First-principles data

Hf$_2$O$_{10}$Zr$_3$ (C2/m), shear strain of +4.5% between the [001] and [010] directions by r²SCAN => E$_{strain}$ 5.058 meV/atom, σ$_{shear}$ 3.330 GPa
Mo$_3$Os (Pm-3n), with the lattice vectors of Nb$_3$Os by GGA-PBE => DOS near E$_F$ (about ±0.2 eV) 1.228 states/eV per atom
MoN$_2$Ti (P-6m2), at 4 gigapascals by LDA+SOC => Fermi velocity averaged over the Fermi surface 2.535 10⁵ m/s
Ga$_2$O$_5$Ti (C2/c), uniaxially strained by +0.8% along [010] by GGA-PBE => E$_{strain}$ 0.416 meV/atom, uniaxial stress σ (positive in tension) 1.715 GPa
Sr2AgInO4 (P4/mmm) by MS2 => calculated direct gap E$_g$,dir 1.971 eV
HgMg$_2$S$_6$Zn$_3$ (P3m1) by MACE-MPA-0+D3(BJ) (machine-learned potential) => softest optical mode frequency at q = 0 (negative if unstable) 26.09 cm-1
IrNa$_4$O$_6$Ru (C2) by GGA-PBE => largest on-site spin moment 1.590 μ_B
TiSiC2 (R3m) by PET-OMat-S+D3(BJ) (machine-learned potential) => Voigt–Reuss–Hill shear modulus 64.48 GPa, E$_{VRH}$ 172.9 GPa, second-order elastic constant C$_{11}$ 327.6 GPa, second-order elastic constant C$_{12}$ 108.7 GPa, second-order elastic constant C$_{13}$ 96.69 GPa, second-order elastic constant C$_{33}$ 366.7 GPa
C$_2$Ge$_3$Si$_3$ (P3m1) by LDA => DOS near E$_F$ (about ±0.2 eV) 0.219 states/eV per atom
O$_2$Si (Cc), +3% strain along the [010] axis, no transverse cell relaxation by PET-OMat-S (machine-learned potential) => E$_{strain}$ 2.460 meV/atom, uniaxial stress σ (positive in tension) 1.522 GPa
GaInS$_2$, 2D slab, -0.5% in-plane biaxial strain by GGA-PBEsol => softest optical mode frequency at q = 0 (negative if unstable) 53.80 cm-1
BiSb$_3$Se$_6$, 2D slab by GGA-PBE (remark: doubtful: the cells may differ in a second way, such as a distortion that only some of them made, so their differences needn't come from the stated change) => calculated band gap E$_g$ 1.19 eV
BiSbSeTe$_2$ (Imm2), uniaxially strained by +0.75% along [100] by PET-OMAD-S (machine-learned potential) => mean atomic volume 29.8 Å^3/atom
MoGe2C3 (P63mc) by PET-OMat-S (machine-learned potential) => Voigt–Reuss–Hill shear modulus 85.19 GPa, E$_{VRH}$ 219.8 GPa, second-order elastic constant C$_{11}$ 300.3 GPa, second-order elastic constant C$_{12}$ 119.0 GPa, second-order elastic constant C$_{13}$ 89.25 GPa, second-order elastic constant C$_{33}$ 376.3 GPa
Cd$_3$MgS$_6$Zn$_2$ (P3m1), uniaxially strained by +1.5% along [1-100] by GGA-PBE => mean ε$_{trans}$ -0.488 %
C$_2$SiZr (P6$_3$mc), ε$_{biax}$ = +0.75% in the (0001) plane by GGA-PBE => electron effective mass m* 0.50 m0
CsO$_8$V$_4$ (Cm) by PBE+U => mean atomic volume 12.3 Å^3/atom
Ba$_3$O$_7$Ti$_2$ (Fmm2) by MACE-MPA-0+D3(BJ) (machine-learned potential) => E$_f$ -3.25 eV per atom
In$_8$SSe$_6$W (P3m1) by r²SCAN => DOS near E$_F$ (about ±0.4 eV) 0.231 states/eV per atom
CGePb$_2$ (R3m) by GGA-PBEsol => density 8.426 g/cc, nearest-neighbor distance averaged over all atoms 2.408 Å, cell parameter a 4.040 Å, cell length c 20.87 Å, mean first-shell distance at the Pb site 2.385 Å
CdMgSe$_3$Zn (P3m1) by PET-OMAD-S+D3(BJ) (machine-learned potential) => Voigt–Reuss–Hill shear modulus 15.41 GPa, E$_{VRH}$ 42.33 GPa, second-order elastic constant C$_{11}$ 80.94 GPa, second-order elastic constant C$_{12}$ 44.30 GPa, second-order elastic constant C$_{13}$ 40.23 GPa, second-order elastic constant C$_{33}$ 92.93 GPa
O$_5$Ta$_2$ (Cmmm), shear strain of +4.5% between the [010] and [100] directions by GGA-PBE => hole conductivity effective mass (directional harmonic mean) 1.923 m0
Si4GeSn3 (Cm) by GGA-PBE => minimum distance from Ge to its nearest neighbors 2.484 Å, maximum distance from Ge to its first-shell neighbors 2.641 Å
GeMnP$_2$Te$_6$, 2D slab by LDA => calculated band gap E$_g$ 0.00 eV